Calculations on Pt1 S1 Se1 (No. 156) with rev-vdW-DF2 yield a D(E) averaged from about 0.4 eV below to about 0.4 eV above E_F of 0.210 states/eV per atom.